Simulation summary

At the HSE06 hybrid DFT level, the orthorhombic Sn2SrTe3(110) surface (#26) (4.0-Å-thick slab) shows a calculated smallest valence-to-conduction band gap at the same k-point of 1.825 eV.